First-principles data

With DFT-PBEsol, we obtain for cubic SrReF6 [Fm-3m] a bulk modulus of 53 GPa. With DFT-PBEsol, we obtain for Y3NpSb4 [Pm-3m] a bulk modulus of 67 GPa. With SevenNet-0 (machine-learned potential), we obtain for orthorhombic Y8O3N [C222] a bulk modulus of 101 GPa. Calculations on monoclinic HfZr2N3 [P21/m] with DFT-PBEsol yield a bulk modulus of 273 GPa. With DFT-PBEsol, we obtain for orthorhombic Ta2Mo4B3C [Amm2] a bulk modulus of 303 GPa. Calculations on Ti3TaRu2 [P4/mmm] with DFT-PBEsol yield a bulk modulus of 201 GPa. Calculations on triclinic LiCdInTeSe2 [P1] with DFT-r2SCAN yield a bulk modulus of 34 GPa. Calculations on NaLi2Nb3Rh3In3 [Imm2] with SevenNet-l3i5 (machine-learned potential) yield a bulk modulus of 158 GPa. With MACE-MPA-0 (machine-learned potential), we obtain for Sr2Au3Ga6 [P-62m] a bulk modulus of 55 GPa. Calculations on orthorhombic Ru6Co6Cu3Ni [Fmm2] with PET-OMat-S (machine-learned potential) yield a bulk modulus of 188 GPa. With WC, we obtain for orthorhombic PbSn3Te4 [Cmmm] a bulk modulus of 50 GPa. Calculations on Sc3Ir2Co [Cmmm] with PET-OMat-S (machine-learned potential) yield a bulk modulus of 146 GPa. Calculations on monoclinic Pt4Te3Se5 [Pm] with PET-OMAD-S (machine-learned potential) yield a bulk modulus of 82 GPa. Calculations on MoNi4 [C2/m] with DFT-PBEsol yield a bulk modulus of 226 GPa. With MACE-MPA-0 (machine-learned potential), we obtain for tetragonal TaNb3Ru4 [I4/mmm] a bulk modulus of 209 GPa. With PET-OMat-S+D3(BJ) (machine-learned potential), we obtain for rhombohedral MgBi2Te4 [R-3m] a bulk modulus of 44 GPa. Calculations on trigonal SnPtS2Te2 [P3m1] with rVV10 (remark: doubtful: it relaxed to a cell whose proportions differ from the given one's by over 8%) yield a bulk modulus of 43 GPa. Calculations on orthorhombic KNaPdS2 [Cmc21] with DFT-PBEsol yield a bulk modulus of 39 GPa. Calculations on tetragonal CdPbP2 [I-42d] with DFT-PBEsol yield a bulk modulus of 57 GPa. With SevenNet-l3i5 (machine-learned potential), we obtain for monoclinic Sc2AlNbO7 [Cm] a bulk modulus of 125 GPa. Calculations on RbK2OsO4 [I-4m2] with MACE-MPA-0+D3(BJ) (machine-learned potential) yield a bulk modulus of 43 GPa. With PET-OMAD-S (machine-learned potential), we obtain for hexagonal Pd2InGa [P63/mmc] a bulk modulus of 127 GPa. With PET-OMat-S (machine-learned potential), we obtain for hexagonal CoMg4Zn4 [P-6] a bulk modulus of 50 GPa. With DFT-PBEsol, we obtain for monoclinic ScIn2AlN4 [Pm] a bulk modulus of 151 GPa.